First-principles data

compound, symmetry, case, theory, remark, result
AlN, -, "Ir_Al center, most stable geometry for each charge state", DD-r2SCAN, not checked against measurements, "relaxation volume at charge +1, Fermi level at the top of the valence band 4.2 Å³; relaxation volume for q = +1, EF at the CBM 11.2 Å³; ∂E^f/∂ε_biax, (001) plane, tensile ε > 0, q = +1, EF = VBM -87 meV/%; strain derivative of the defect formation energy for uniaxial stress along [100] (tensile strain positive), charge state +1, EF at the VBM, minimum over defect orientations -52 meV/%; strain coefficient of the formation energy (tension positive) for uniaxial loading along [100] with free lateral relaxation, most positive over orientations, charge +1, Fermi level at EV 12 meV/%"
Ge, Fd-3m, "O on Ge's site at the extrinsic stacking fault on (111), charge 0", r2SCAN (VASP), -, relaxation volume far from the fault -12.5 Å³
monoclinic HfO2, -, "Vac_O-Mg_Hf complex, most stable geometry for each charge state", r²SCAN, not checked against measurements, "relaxation volume at charge -2, Fermi level at the top of the valence band 0.9 Å³; relaxation volume for q = -2, EF at the CBM -0.8 Å³; ∂E^f/∂ε_biax, (001) plane, tensile ε > 0, q = -2, EF = VBM -56 meV/%; first derivative of the defect formation energy with respect to tensile strain, [100] uniaxial stress, q = -2, Fermi level pinned at the top of the valence band -87 meV/%"
beta-Si3N4, -, "Mg_Si center, most stable geometry for each charge state", r²SCAN, not checked against measurements, "relaxation volume at charge -1, Fermi level at the top of the valence band 9.9 Å³; relaxation volume for q = -1, EF at the CBM 7.6 Å³"
3C-SiC, -, "B_Si-B_C complex, most stable geometry for each charge state", HSE06, not checked against measurements, "relaxation volume in charge state 0 0.0 Å³; strain derivative of the formation energy in charge state 0 under tensile biaxial strain in the (001) plane 0 meV/%; minimum ∂E_form/∂ε over orientations, uniaxial tension along [110] with lateral relaxation, charge state 0 -1 meV/%; dE_f/dε for uniaxial stress ∥ [110] (ε > 0 in tension, q = 0, max. over orientations) 1 meV/%"
cubic Al, Fm-3m, Ca_Al at the (111) intrinsic stacking fault, r2SCAN (VASP), -, relaxation volume far from the fault 17.5 Å³
monoclinic ZnGaInO4, P2/m, "Vac_In-Hf_In complex, cation-ordered structure, lowest-energy configuration for each charge state", HSE06, not checked against measurements, "relaxation volume at charge -2, Fermi level at the top of the valence band -0.2 Å³; relaxation volume for q = -2, EF at the CBM -7.6 Å³; ∂E^f/∂ε_biax, (001) plane, tensile ε > 0, q = -2, EF = VBM -10 meV/%; first derivative of the defect formation energy with respect to tensile strain, [100] uniaxial stress, q = -2, Fermi level pinned at the top of the valence band 5 meV/%"
L12 ScAl3, -, Ag_Sc center, GGA-PBEsol, not checked against measurements, "V_rel 1.0 Å³; dE_f/dε for biaxial strain in the (001) plane, tension positive -9 meV/%; strain derivative of the defect formation energy under uniaxial tension along [100] -4 meV/%"